* H4Li2Pd (I4/mmm, #139): r²SCAN mean electron mass 0.35 m_e
* Al2BiLaO6 (R32, #155): GGA-PBE mean electron mass 0.33 m_e